Simulation summary

At the DFT (r2SCAN) level, tetragonal La2IrCuAs2O2 [P-4m2] shows a G of 37.0 GPa, a Young's modulus (Y) of 98.2 GPa, a Poisson's ratio of 0.33, a ρ of 8.14 g/cm3, a bulk modulus (K) of 92.7 GPa and a universal anisotropy index A^U of 0.40.
According to DFT (r2SCAN), Na3GaNp3S8 [R-3m] has a per-atom electron population of the occupied Ga(4s) states of 1.0, a barycentre of the filled part of the Ga 4s band referenced to the Fermi energy of -7.27 eV, a per-atom electron population of the occupied Ga(4p) states of 1.6, a per-atom electron population of the occupied Np(6d) states of 2.0, a per-atom electron population of the occupied Np(5f) states of 4.1 and a barycentre of the filled part of the Np 5f band referenced to the Fermi energy of -0.90 eV.
According to r2SCAN+rVV10, Na2CuBr4 [C2/m] has a Cu–Br nearest-neighbor distance of 2.43 Å and a Na–Br nearest-neighbor distance of 2.86 Å.
At the DFT (r2SCAN) level, tetragonal SrAg2V4O12 [P4/nbm] shows an energy offset between the first and second valence bands of 0.00 eV.
According to r2SCAN+U, Li3V2O2(PO4)2 [P-1] has a mean atoms-in-molecules (AIM) basin volume for Li of 3.0 Å³, a mean atoms-in-molecules (AIM) basin volume for V of 7.4 Å³, a mean atoms-in-molecules (AIM) basin volume for P of 2.7 Å³ and a mean atoms-in-molecules (AIM) basin volume for O of 14.0 Å³.
According to DFT (r2SCAN), tetragonal MgZrAl2 [P4/mmm] has a product of resistivity and electron mean free path along the least favourable axis of 17.5 ×10⁻¹⁶ Ω m².
At the r2SCAN+rVV10 level, monoclinic KVOCl4 [C2] shows an n-type DOS effective mass of 9.2 m_0, a conduction-band effective DOS at 300 K of 7e+20 per cm³, an energy separation between the two lowest conduction bands of 1.15 eV, a hole effective mass of 3.8 m_0, a hole DOS mass mdh of 10 m_0 and a 300 K effective density of valence-band states NV of 8.1e+20 per cm³.
According to DFT (r2SCAN), hexagonal Mg3Pt3In2 [P63/mcm] has a mean Bader effective charge QB of Mg of 1.58 e, a mean Bader effective charge QB of Pt of -1.99 e and a mean Bader effective charge QB of In of 0.62 e.
At the DFT (r2SCAN) level, tetragonal MnCo3 [I4/mmm] shows a calculated energy gap of 0.00 eV.
At the DFT (r2SCAN) level, cubic Sc2AgSn [Fm-3m] shows a L* value of 72, a color coordinate a* of 4, a CIELAB b* of 3 and a C* (CIELAB color) of 5.
At the DFT (r2SCAN) level, orthorhombic TaMo3BeB3 [Amm2] shows a calculated energy gap of 0.00 eV.
At the DFT (r2SCAN) level, cubic Ba2IrPtZn6 [Fm-3m] shows a frequency of the uppermost Zn NQR line of 13.2 MHz.
At the DFT (r2SCAN) level, rhombohedral IrPd3Al4 [R3] shows a mean atoms-in-molecules (AIM) basin volume for Ir of 27.6 Å³, a mean atoms-in-molecules (AIM) basin volume for Pd of 21.1 Å³ and a mean atoms-in-molecules (AIM) basin volume for Al of 5.9 Å³.
At the DFT (r2SCAN) level, Pd12PtSb3 [P4/mmm] shows a mean Bader effective charge QB of Pd of -0.14 e, a mean Bader effective charge QB of Pt of -0.31 e and a mean Bader effective charge QB of Sb of 0.68 e.
According to hybrid DFT (HSE06), monoclinic RbCuVCl6 [C2] has a calculated energy gap of 2.52 eV.
At the r2SCAN+rVV10 level, monoclinic C3H9SBr [P21/m] shows an energy above the convex hull of 6 meV atom⁻¹, a cohesive energy of 3.70 eV/atom and a ρ of 1.81 g/cm3.